Task: estimate the PBEsol result for fcc Ni.
Answer: density of states N(E) averaged over approximately EF ± 0.2 eV 1.639 states/eV per atom, mean Fermi speed 2.893 10⁵ m/s, spin polarization P close to the Fermi level -78.91 %, shear modulus (VRH average) 108.2 GPa, E_Hill 280.8 GPa and c12 186.3 GPa
In the lab, it shows a shear modulus of 76 GPa (electroformed), a Young's modulus of 210 GPa (fcc) and a C12 of 150.8 GPa (fcc, 0 K).

Task: estimate the vdW-DF-C09 result for Nb2MnFe (P4/mmm, tetragonal) (remark: doubtful: it includes the strain energy of another functional's geometry).
Answer: E_f -0.10 eV atom⁻¹

Q: What does PET-OMat-S+D3(BJ) (machine-learned potential) give for ordered In0.75Ga0.25Se0.5S0.5 (P3m1, trigonal)?
A: The wavenumber of the lowest-lying optical phonon at the Brillouin zone centre (negative if imaginary) is 19.01 1/cm.

Q: What does GFN1-xTB (tight binding) give for MoSSe (P-6m2, hexagonal) (ε_[0001] = +1%, uniaxial) (remark: doubtful: it relaxed to a cell whose proportions differ from the given one's by over 8%)?
A: The volume per atom is 19.2 Å³ per atom.

Task: estimate the PBEsol result for Ti2HfCN2 (I4/mmm, tetragonal) (remark: doubtful: it includes the strain energy of another functional's geometry).
Answer: E_f -1.53 eV atom⁻¹

Task: estimate the PBEsol result for Zn2Ge (Fm-3m, cubic).
Answer: density of states N(E) averaged over approximately EF ± 0.2 eV 0.211 states/eV per atom, mean Fermi speed 10.32 10⁵ m/s, shear modulus (VRH average) 15.03 GPa, E_Hill 42.17 GPa, c11 85.08 GPa and c12 65.47 GPa

Task: estimate the PET-MAD-S 1.6 (machine-learned potential) result for Pb2In (I4/mmm, tetragonal).
Answer: wavenumber of the lowest-lying optical phonon at the Brillouin zone centre (negative if imaginary) 60.18 1/cm

Task: estimate the LDA result for LaIr3Si2 (P6/mmm).
Answer: E_f -0.93 eV atom⁻¹

Q: What does SCAN give for trigonal LiNbO3 ((0001) biaxial strain, ε = -1.5%)?
A: The hole effective mass (harmonic mean over directions) is 1.780 m_0.

Q: What does GFN1-xTB (tight binding) give for α-Si3N4 (P31c, trigonal)?
A: The electron effective mass is 0.85 m_0.
Measurements on Si3N4 (amorphous) find an electron mass of 0.5 m_e (film, approximate value).

Task: estimate the PBE result for Sn4Ge2SeTe5 (P3m1, trigonal) ((0001) biaxial strain, ε = +3%).
Answer: hole effective mass (harmonic mean over directions) 0.130 m_0, energy relative to the unstrained structure 10.97 meV/atom and ⟨σ∥⟩ (tension positive) 1.918 GPa

Q: What does r2SCAN give for a sheet of SnPtS2Se2?
A: The cell parameter a is 3.690 Å, the b-axis length is 6.369 Å, the mean nearest-neighbour (NN) spacing is 2.475 Å and the thickness d from the bottommost to the topmost atom is 2.901 Å.

Q: What does PBE give for GeSnN2 (R-3m)?
A: The E_f is 0.63 eV atom⁻¹.

Q: What does PBEsol give for ordered Ba0.5Sr0.5ZrO3 (Amm2, orthorhombic) ((100) biaxial strain, ε = -1.5%) (remark: doubtful)?
A: The hole effective mass (harmonic mean over directions) is 1.234 m_0.

Task: estimate the LDA result for ZrSn3Se5Te3 (P3m1, trigonal) (remark: doubtful: it includes the strain energy of another functional's geometry).
Answer: E_f -0.45 eV atom⁻¹

Q: What does r2SCAN give for Zr3Ge3N8 (C2, monoclinic)?
A: The hole effective mass (harmonic mean over directions) is 1.049 m_0.